rev-vdW-DF2 run on CoCp(CO)2 adsorbed on Co/Si-terminated CoSi2(110) finished: minimum adsorbate–surface Co–Si distance = 2.23 Å, shortest cobalt-cobalt bond from adsorbate to surface = 2.49 Å, minimum adsorbate–surface C–Si distance = 1.99 Å, minimum adsorbate–surface C–Co distance = 2.01 Å, longest Co–C bond in the adsorbed species = 2.23 Å, largest C-C bond length inside the adsorbate = 1.52 Å